Within DFT (r2SCAN), LiCaSeI (space group P63mc) is found to have a net magnetic moment μ of 0.00 μB per atom.
DyV8O12 (space group Imm2) was studied in r2SCAN+U (remark: 4f moments left out), where its net magnetic moment μ equals 0.00 μB per atom.
MgW2CoP4 (space group R3m) was studied in r2SCAN+rVV10, where its net magnetic moment μ equals 0.00 μB per atom.
Al3Si (space group Pm-3m) was studied in DFT (r2SCAN), where its net magnetic moment μ equals 0.00 μB per atom.